Simulation summary

When rhombohedral Si5CGe4 (#160) is calculated with DFT (r2SCAN) (remark: doubtful: it includes the strain energy of another functional's geometry), the formation energy is 0.2 eV per atom.

We ran DFT (r2SCAN) on a monoclinic Co2AgCu4(100) slab (#12) (5.3 Å thick film) (remark: doubtful: it includes the strain energy of another functional's geometry) and found that its surface energy is 2.0 J/m².

When a neutral Cu interstitial in La3YO6 (P3m1) (30-atom cell, from the pure elements) is calculated with MACE-MPA-0 (machine-learned potential), the formation energy is 3.2 eV.

When Mg-site Fe (Fe_Mg) (site 2 of 2) in rhombohedral Mg2AlNbO6 (#146) (1-in-8 replacement) is calculated with DFT (PBE), the lattice constant a is 5.093 Å, the lattice constant c is 13.99 Å, the mean distance from the doped site to its 6 nearest neighbours is 2.141 Å and the change in volume per atom is 0.214 %.

We ran DFT (PBE) on a monoclinic Pt2GeSi(010) slab (#11) (5.5 Å thick film) and found that its work function is 4.7 eV.

When W-site Nb (Nb_W) in a sheet of WTe2 (1-in-12 replacement) is calculated with DFT (PBEsol), the lattice constant a is 3.497 Å, the height between the outermost atoms is 3.668 Å, the mean distance from the doped site to its 6 nearest neighbours is 2.751 Å and the change in area per atom is 0.490 %.

When a cubic Li3Sb(110) slab (#225) (9.3 Å thick film) is calculated with DFT (PBE), the ionization potential is 3.8 eV. When Li3Sb (α, Na3As type, P63/mmc) is measured, the ionisation energy is 3.9 eV (photoemissive threshold).

When triclinic SnSiGeO6 (#1) is calculated with DFT (r2SCAN), the mean distance from Sn to its 4 nearest neighbours is 1.941 Å.

When a trigonal AgCrTe2(11-20) slab (#164) (8.3 Å thick film) is calculated with AM05, the density of states within about 0.2 eV of the Fermi level is 0.337 states/eV per atom, the spin polarisation near the Fermi level is 97.92 % and the largest spin moment on one atom is 3.243 μB.

When a neutral Si vacancy (site 2 of 2) in GeSi5N8 (I-4) (28-atom cell) is calculated with PBE+D3, the net spin moment of the cell is 4 μB and the largest spin moment on one atom is 0.435 μB.

When a neutral F-site vacancy (V_F) in trigonal K2GeF6 (#147) (27-atom supercell) is calculated with vdW-DF-cx, the net spin moment of the cell is 1 μB and the largest spin moment on one atom is 0.491 μB.

We ran DFT (PBE) on a two-dimensional crystal of tetragonal CuSe (#129) (3L) and found that its density of states within about 0.2 eV of the Fermi level is 0.677 states/eV per atom.

When CoPtAl2 (P4/mmm) is calculated with DFT (PBE), the lowest optical phonon at the zone centre (negative if imaginary) is 118.3 cm⁻¹.

When a hexagonal YPtGa(10-10) slab (#189) (6.3 Å thick film) is calculated with DFT (PBEsol), the surface energy is 1.6 J/m².

We ran DFT (PBE) on an anti-CdCl2-type Y2C(11-20) slab (7.2 Å thick film) and found that its surface energy is 1.2 J/m².

When a FeB-type TiSi(100) slab (#62) (9.7 Å thick film) is calculated with PBE+D2, the work function is 3.0 eV.